An atomically thin sheet of Si3C5 (under an in-plane biaxial strain of -1.6%) was studied in r2SCAN (remark: doubtful), where its electron affinity equals 4.22 eV.
Within HSE06, an atomically thin sheet of PbO (in-plane uniaxial ε = +3%, ⊥ shortest lattice translation) is found to have an electron affinity of 1.77 eV.
Within PBEsol, a sheet of Bi2Te3 is found to have an electron affinity of 4.44 eV.
An atomically thin sheet of MoSSe was studied in HSE06@PBE, where its electron affinity equals 3.68 eV.
An atomically thin sheet of Bi5SbSeTe8 (under an in-plane biaxial strain of -1%) was studied in r2SCAN, where its electron affinity equals 4.32 eV.
An atomically thin sheet of ordered Sn0.5Ge0.5Sb2Se4 was studied in r2SCAN (remark: doubtful), where its electron affinity equals 5.66 eV.
Within PBE, an atomically thin sheet of ZrSSe is found to have an electron affinity of 5.20 eV.
Within PW91, an atomically thin sheet of PtSnZr2S8 (in the unit cell of Zr2SnPtSe8) is found to have an electron affinity of 5.53 eV.
An atomically thin sheet of Sb2SeTe2 was studied in r2SCAN+D3(BJ) (remark: doubtful), where its electron affinity equals 4.16 eV.
An atomically thin sheet of SnZrS2Se2 (-2% uniaxial strain along the shortest lattice vector) was studied in HSE03 (remark: doubtful), where its electron affinity equals 6.15 eV.
Within HSE06, a sheet of BiScSeTe2 is found to have an electron affinity of 4.37 eV.
Within r2SCAN, an atomically thin sheet of BiSbSe3 (under an in-plane biaxial strain of -2%) (remark: doubtful) is found to have an electron affinity of 4.60 eV.
Within PBE, an atomically thin sheet of GeBiSbS4 is found to have an electron affinity of 4.90 eV.
An atomically thin sheet of SnSSe was studied in PBEsol (remark: doubtful), where its electron affinity equals 5.28 eV.
Within PBEsol0, an atomically thin sheet of As6SSe4Te4 (in the unit cell of Sb6SSe4Te4) (remark: doubtful: a control may not isolate what it is meant to, or may not be quite as described) is found to have an electron affinity of 4.11 eV.
An atomically thin sheet of BiTeCl (+1.6% uniaxial strain along the shortest lattice vector) was studied in PBE (remark: doubtful), where its electron affinity equals 4.05 eV.
A sheet of Ga2SeS (+1% uniaxial strain along a shortest lattice vector) was studied in PBE (remark: doubtful), where its electron affinity equals 3.96 eV.
A sheet of CdBr2 (on the lattice of HgBr2) was studied in r2SCAN, where its electron affinity equals 3.90 eV.
Within PBE0@PBE, an atomically thin sheet of GeSb2SeTe3 (remark: doubtful) is found to have an electron affinity of 4.53 eV.
An atomically thin sheet of AlNaI4 was studied in PBE0@PBE, where its electron affinity equals 3.48 eV.
Within LAK, an atomically thin sheet of GeSSe (under an in-plane biaxial strain of +1.5%) (remark: doubtful) is found to have an electron affinity of 5.90 eV.
An atomically thin sheet of Ge4NH4Br was studied in revPBE (remark: doubtful), where its electron affinity equals 3.08 eV.
Within LDA, an atomically thin sheet of Zn2NBr (under an in-plane biaxial strain of +1%) is found to have an electron affinity of 3.24 eV.
Within PBE, an atomically thin sheet of Ga3Te2Se (remark: doubtful) is found to have an electron affinity of 3.79 eV.
An atomically thin sheet of GeSe was studied in HSE06, where its electron affinity equals 3.15 eV.
A sheet of SiPH6F was studied in PW91 (remark: doubtful), where its electron affinity equals 1.55 eV.
Within PBEsol, an atomically thin sheet of ZrVPTe2 (remark: doubtful) is found to have an electron affinity of 4.62 eV.
Within LDA, an atomically thin sheet of GeCrTe3 (under an in-plane biaxial strain of +3.2%) is found to have an electron affinity of 4.93 eV.
An atomically thin sheet of ReVS4 was studied in r2SCAN, where its electron affinity equals 4.61 eV.
Within PBEsol, an atomically thin sheet of ordered Hf0.5Zr0.5Se2 (uniaxially strained in-plane by +2.4%, normal to a shortest lattice vector, remaining dimensions unchanged) is found to have an electron affinity of 5.13 eV.
An atomically thin sheet of SnPbO2 (under an in-plane biaxial strain of +2%) was studied in WC (remark: doubtful), where its electron affinity equals 3.21 eV.
An atomically thin sheet of ordered SnS0.5Se0.5 (in-plane uniaxial ε = +1.6%, ⊥ shortest lattice translation) was studied in PBEsol, where its electron affinity equals 3.55 eV.